DFT results

Ba3O2Br (P21/m), (110) surface by r²SCAN => surface energy γ 0.30 J m⁻²
CoSrSi (001) (#129) by r²SCAN => adsorption energy of intact NH3 (r²SCAN) -0.58 eV